Calculated properties

## ZrPtS4 in #2
DFT-LDA results
remark: doubtful: it includes the strain energy of another functional's geometry
formation enthalpy: -1.14 eV/atom

## SnCdSeTe, two-dimensional structure
PET-OMat-S (machine-learned potential) results
remark: doubtful: it includes the strain energy of another functional's geometry
formation enthalpy: -0.30 eV/atom

## Rb5Ag3 in #156
PET-OMAD-S (machine-learned potential) results
formation enthalpy: 0.19 eV/atom

## ordered Cs0.5Na0.5Cl in #63
revPBE+D3(BJ) results
formation enthalpy: -2.07 eV/atom

## ordered Hf0.5Zr0.5Se2, two-dimensional structure
MACE-MPA-0 (machine-learned potential) results
formation enthalpy: -1.35 eV/atom

## In2Al2As3Sb in #160
DFT (PBEsol) results
formation enthalpy: -0.21 eV/atom

## GeHf2N4 in #11
DFT (PBE) results
formation enthalpy: -1.10 eV/atom

## Pb5Sn5S6Te4 in #8
DFT (PBEsol) results
formation enthalpy: -0.40 eV/atom

## ZrSnSe4, two-dimensional structure
vdW-DF2 results
remark: doubtful: it includes the strain energy of another functional's geometry
formation enthalpy: -0.64 eV/atom

## V2Pt3SSe9 in #156
PBE+D3(BJ) results
formation enthalpy: -0.47 eV/atom

## Mg2Zn4S3Te3 in P3m1
DFT (PBE) results
remark: doubtful: it includes the strain energy of another functional's geometry
formation enthalpy: -0.78 eV/atom

## Mn3PtO in #115
DFT (PBEsol) results
formation enthalpy: -0.57 eV/atom